First-principles data

Formula & Case & Functional & Remark & ¹⁷O QCC (C_Q) [MHz] \\
\hline
InGaZnO$_4$ in a low-density amorphous state at 4.75 g/cm³ & O atom (bonded to 2 In and 1 Ga at 1.81 to 2.37 Å), defect-free, quenched sample 2 & r2SCAN with semicore states & such values missed their lab check; a learned potential made the glass & -4.21 \\